Calculated properties

vdW-DF2 gives I (space group I4/mmm, no. 139) a mean density of states in a window of roughly ±0.2 eV centred on E<sub>F</sub> of 0.639 states/eV per atom.